First-principles data

DFT-PBEsol predicts that a (100)-oriented surface of NbWB (niobium tungsten boride) in Cmcm (9.7-Å-thick slab) has a vacuum work function of 4.26 eV.
r2SCAN+rVV10 predicts that Te substituting for Se in PdSe2 in P21/c (12.5% Te) has a lattice parameter a of 4.227 Å, a unit-cell edge length b of 5.780 Å, a lattice constant c of 5.942 Å, a doped-site bond distance d_avg, averaged over the 3 nearest neighbours of 2.574 Å and a ΔV_atom/V_atom of 2.929 %.
DFT-HSE06 gives a neutral interstitial hydrogen atom in Nb-Cr compound Nb₅Cr in Cmmm (supercell of 24 atoms) a near-Fermi-level density of states (DOS, window half-width ≈ 0.4 eV) of 0.923 states/eV per atom.
DFT-r2SCAN gives a neutral Ni vacancy (site 1 of 3) in NbNi7 in P-6m2 (24-atom cell) (remark: doubtful: the average over energy may be far from the value at the Fermi level itself, and can even change the other way) a near-Fermi-level density of states (DOS, window half-width ≈ 0.4 eV) of 1.359 states/eV per atom.
PET-OMat-S (machine-learned potential) gives In₅PAs₃Sb in Imm2 a Voigt–Reuss–Hill shear modulus of 24.18 GPa, a Young's modulus (Voigt–Reuss–Hill average) of 61.92 GPa, a ν_H of 0.281, an empirical-model Hv of 3.651 GPa, an isotropic aggregate V_P of 3.898 km s⁻¹ and a polycrystalline transverse sound velocity of 2.153 km s⁻¹.
DFT-PBEsol predicts that CaFeIrP2 in I-4m2 has a lattice parameter a of 3.899 Å, a lattice constant c of 9.680 Å, a ρ_calc of 7.900 g cm⁻³, an average nearest-neighbor distance of 2.435 Å and a minimum distance between any two atoms of 2.290 Å.
HISS predicts that a (001)-cut slab of Zr-Ta-Nb compound ZrTa₈Nb₂ (≈7-Å-thick layer with the outermost Ta substituted by V, indices in the ordered crystal's lattice basis) has a near-Fermi-level density of states (DOS, window half-width ≈ 0.2 eV) of 0.749 states/eV per atom.
HISS predicts that a (110)-oriented surface of cadmium selenide in P4₂/mnm (7.9-Å-thick slab) has a calculated energy band gap of 2.74 eV. In experiments on bulk CdSe (hexagonal, P63mc), the band gap is 1.7 eV.